reactant complex of the gas-phase abstraction Ru(C6H6)(chd) + O → Ru(cyclo[CH2CHCHCHCHCH])(C6H6) + OH, triplet; chd: 1,3-cyclohexadiene by ωB97X-V => ruthenium–oxygen interatomic distance for the additional bond joining the reactants 1.72 Å, Mayer bond order (MBO) of the additional Ru–O bond linking the reactants 1.66, total Hirshfeld charge of the reactant 1 fragment 0.43 e, α minus β electron population on the first reactant's atoms 1.51